Crystal, Symmetry, Theory, Result
orthorhombic IrRhNiNb, #47, r²SCAN, field gradient Vzz (Ir) 11.5 ×10²¹ V/m²; field gradient's asymmetry (Ir) 0.54
Mg2AuZn6, C2/m, r²SCAN, field gradient Vzz (Au) 23.5 ×10²¹ V/m²; field gradient's asymmetry (Au) 0.27
SrMgAu2Al, I-4m2, r²SCAN, field gradient Vzz (Au) 18.4 ×10²¹ V/m²; field gradient's asymmetry (Au) 0.27; quadrupole coupling size (Au) 243 MHz; highest NQR line (Au) 123 MHz
triclinic Au2Cu9Ni, #2, r²SCAN, field gradient Vzz (Au) 7.36 ×10²¹ V/m²; field gradient's asymmetry (Au) 0.18; quadrupole coupling size (Au) 97.4 MHz; highest NQR line (Au) 49.0 MHz
AgNiAuF6, P-31c, r2SCAN+U, field gradient Vzz (Au) 1.48 ×10²¹ V/m²; field gradient's asymmetry (Au) 0.00; quadrupole coupling size (Au) 19.6 MHz; highest NQR line (Au) 9.78 MHz
monoclinic IrNiLa2, #11, r²SCAN, field gradient Vzz (Ir) 15.9 ×10²¹ V/m²; field gradient's asymmetry (Ir) 0.74
TiNbAuGa, Pmmm, r²SCAN, field gradient Vzz (Au) -24.4 ×10²¹ V/m²; field gradient's asymmetry (Au) 0.81; quadrupole coupling size (Au) 323 MHz; highest NQR line (Au) 178 MHz
Sn2TeS, R-3m, r2SCAN+rVV10, field gradient Vzz (Sn) -0.40 ×10²¹ V/m²; field gradient's asymmetry (Sn) 0.00